Computed values

When LaMg₉Al₂ in #141 is calculated with r²SCAN, the interband contribution to ε_2 at 0.5 eV is 96, the interband contribution to ε_2 at 0.75 eV is 82, the interband contribution to ε_2 at 1 eV is 64, the interband contribution to ε_2 at 1.25 eV is 53, the interband contribution to ε_2 at 1.5 eV is 45 and the interband contribution to ε_2 at 2 eV is 25.
We ran r²SCAN+U on BaCuOsO₅ in #15 and found that its number of 5p electrons per barium atom in filled states is 5.9, its Ba 5p-band center vs. E_F (occupied states) is -11.72 eV, its number of 3d electrons per copper atom in filled states is 9.6, its Cu 3d-band center vs. E_F (occupied states) is -2.36 eV, its number of 5d electrons per osmium atom in filled states is 5.0 and its Os 5d-band center vs. E_F (occupied states) is -5.98 eV.
We ran r²SCAN+rVV10 on Sn₃Bi₄ in #215 and found that its V_zz at the Sn nucleus is 2.48 ×10²¹ V/m², its quadrupole asymmetry parameter for tin is 0.00, its V_zz at the Bi nucleus is -6.89 ×10²¹ V/m², its quadrupole asymmetry parameter for bismuth is 0.00, its absolute value of eQV_zz/h at the bismuth nucleus is 70.3 MHz and its max. NQR freq. (Bi) is 11.7 MHz.
When TaPdAl₂ in #123 is calculated with r²SCAN, the interband contribution to ε_2 at 3 eV is 16 and the interband contribution to ε_2 at 5 eV is 7.7.
We ran r²SCAN on Y6IrZn5 in Cmmm and found that its heat of formation is -0.50 eV atom⁻¹.
When Nb2Se9 in P-1 is calculated with r²SCAN+rVV10, the elastic constant C11 is 44.4 GPa, the elastic constant C12 is 13.7 GPa, the elastic constant C13 is 16.9 GPa, the elastic constant C22 is 35.2 GPa, the elastic constant C23 is 21.2 GPa and the elastic constant C33 is 42.1 GPa.
We ran r²SCAN+rVV10 on BaAgAuSe2 in Cmme and found that its hole effective mass along the a axis is 0.22 m₀, its hole effective mass along the b axis is 0.33 m₀ and its m_h* (∥ c) is 1.6 m₀.
When C₉H₁₉O₅P in #2 is calculated with r²SCAN+rVV10, the number of 2p electrons per oxygen atom in filled states is 4.9 and the O 2p-band center vs. VBM (occupied states) is -3.89 eV.